At the r²SCAN level, a (100)-oriented surface of ordered BaHf0.5Zr0.5N2 in I-4 (remark: on (100), C next to Ba and Zr, H to N) shows a DFT-r2SCAN energy of side-by-side CH4 dissociation products of -2.46 eV.
According to r²SCAN, the (001) surface of Sc5Ru3 in P4/mmm (remark: on the first side of (001), C next to Sc, H to Ru and Sc) has a DFT-r2SCAN energy of side-by-side CH4 dissociation products of -0.60 eV.